First-principles data

Within r²SCAN, the (0001) surface of MgFe6Ge4 (space group R-3m) (6.5 Å film) is found to have a magnetic moment per atom of 1.4 μB/atom.